Calculated properties

When He hopping between interstitial positions in ruthenium monosilicide (RuSi) (space group Pm-3m) (rate-limiting transition state for 3D diffusion, He with 2 Ru and 3 Si neighbors) is calculated with r²SCAN, the minimum He-Ru distance is 1.81 Å, the minimum He-Si distance is 1.94 Å, the distance from He to the nearest ideal Ru lattice site is 1.54 Å and the helium hopping distance is 1.39 Å.